First-principles data

- WMoO6 (Amm2), +2% biaxial strain in the (001) plane: HSE06@PBE calculated band gap 2.8 eV